Simulation summary

- Cu (space group Fm-3m, cubic), Mn_Cu–Mn_Cu defect pair, 108-atom host supercell: r2SCAN pair separation r(Mn–Mn) for the most stable structure identified 3.55 Å